{"compound": "the gas-phase reaction InH2Me → InH + CH4", "method": "r2SCAN-D4//PBE0-D3(BJ)", "remark": "not checked against measurements", "ΔH‡_298K for a single step [kJ/mol]": 211.6}
{"compound": "gas-phase reaction MoOF4 + SiH(OSiH3)3 → Mo(Si(OSiH3)3)(OH)F4", "system": "second reactant: a molecular model of a hydride; surface modeled: silica", "method": "r2SCAN-D4//ωB97X-D3(BJ)", "remark": "not checked against measurements", "enthalpy barrier at 298 K with respect to the free reactants on the singlet potential energy surface [kJ/mol]": 201.0}
{"compound": "gas-phase reaction SnCl3(OtBu) → SnCl3(OH) + Me2C=CH2", "method": "r2SCAN-D4//PBE0-D3(BJ)", "remark": "not checked against measurements", "ΔH‡_298K for a single step [kJ/mol]": 186.1}
{"compound": "gas-phase reaction Si(OCH3)3(CH2CH2CH3) + cyclo[CH2SiH2CH2SiH2] → Si(OCH3)2(CH2CH2CH3)(CH2SiH2CH2SiH2OCH3)", "system": "second reactant: a molecular model of a carbosilane ring of two Si; surface modeled: a low-k organosilicate", "method": "PBE0-D3(BJ)//ωB97X-D3(BJ)", "remark": "not checked against measurements", "enthalpy barrier at 298 K with respect to the free reactants on the singlet potential energy surface [kJ/mol]": 142.4}
{"compound": "the gas-phase reaction SbF3 + NH3 → SbF2(NH2) + HF", "method": "CCSD(T)//PBE0-D3(BJ)", "remark": "not checked against measurements; the saddle lies below the separated products; the barrier from the reactants' complex may be much higher", "one-step barrier height in enthalpy at 298 K with respect to the free reactants [kJ/mol]": 32.8}
{"compound": "vapor-phase ligand metathesis of In(CH3)3 with SiCl4 giving In(CH3)2Cl and SiCl3CH3", "method": "PW6B95-D3(BJ)//ωB97X-D3(BJ)", "remark": "not checked against measurements", "enthalpy barrier at 298 K with respect to the free reactants on the singlet potential energy surface [kJ/mol]": 87.7}
{"compound": "gas-phase reaction SiCl2I2 → SiCl2 + I2", "method": "ωB97M-V//PBE0-D3(BJ)", "remark": "this method missed its lab check on main-group barriers; the program warned about an electronic state", "activation enthalpy ΔH‡ at 298 K, one step [kJ/mol]": 320.2}
{"compound": "the gas-phase reaction Al(Me-amd)Cl2 → Al(CH3)Cl2 + CH3NCNCH3", "system": "Me-amd: N,N'-dimethylacetamidinate", "method": "r2SCAN-D4//PBE0-D3(BJ)", "remark": "the same calculation in ωB97M-V missed its lab check on main-group barriers; the saddle lies below the separated products; a bond opens before this saddle, over an unknown barrier", "activation enthalpy ΔH‡ at 298 K, one step [kJ/mol]": 233.5}
{"compound": "gas-phase reaction Al(CH3CH(CH3)O)(CH3)2 + Si(OCH3)(OSiH3)3 → Al(OSi(OSiH3)3)(CH3CH(CH3)O)(CH3) + C2H6", "system": "second reactant: a molecular model of a methoxy group; surface modeled: silica", "method": "PBE0-D3(BJ)//ωB97X-D3(BJ)", "remark": "not checked against measurements", "enthalpy barrier at 298 K with respect to the free reactants on the singlet potential energy surface [kJ/mol]": 145.7}
{"compound": "gas-phase reaction SiCl3CH3 → SiCl2CH2 + HCl", "method": "PBE0-D3(BJ)", "remark": "the same calculation in ωB97M-V missed its lab check on main-group barriers; the saddle lies below the separated products", "activation enthalpy ΔH‡ at 298 K, one step [kJ/mol]": 330.7, "activation entropy ΔS‡ at 298 K, 1 bar, one step [J/(mol K)]": 12}
{"compound": "gas-phase ligand exchange Al(CH3CH(CH3)O)(CH3)2 + Si2H6 → AlH(CH3)2 + CH3CH(CH3)OSiH2SiH3", "method": "ωB97M-V//ωB97X-D3(BJ)", "remark": "not checked against measurements; the saddle lies below the separated products", "enthalpy barrier at 298 K with respect to the free reactants on the singlet potential energy surface [kJ/mol]": 1.7}
{"compound": "gas-phase reaction InMe2(vinyl) → InHMe2 + C2H2", "method": "CCSD(T)//PBE0-D3(BJ)", "remark": "not checked against measurements", "ΔH‡_298K for a single step [kJ/mol]": 214.3}